Simulation summary

- Ta3Sb/c-BN(110) stack: r2SCAN interface energy 3.28 J/m²
- film of orthorhombic CsO(010) on cubic InP(111)B: r2SCAN+rVV10 with HSE06 band edges valence offset (film less substrate) 0.14 eV, conduction offset (film less substrate) 1.98 eV
- B_Si at the B-type CoSi2/Si(111) interface, 1.95×10¹⁴ cm⁻²: HSE06 (remark: another sort of site lies lower; the contact is strongly strained; a lone dopant may differ; an idealized interface; the same calculation in r2SCAN failed its lab check) segregation energy (from the interior of Si) -0.26 eV, segregation energy (from the interior of CoSi2) -0.42 eV, partition energy (inside CoSi2 less inside Si) 0.16 eV
- Ca2N on c-BN(110): r2SCAN with HSE06 band edges (remark: this method failed its lab check) electron barrier 2.06 eV, hole barrier 3.72 eV